Calculated properties

Compound & System & Functional & Remark & ⁷¹Ga QCC (C_Q) [MHz] & η (EFG) \\
\hline
amorphous form of InGaZnO$_{4}$ & Ga atom (bonded to 5 O at 1.82 to 2.11 Å), pristine structure from quench run 5 & r2SCAN meta-GGA & such values missed their lab check; a learned potential made the glass & -18.1 & 0.63 \\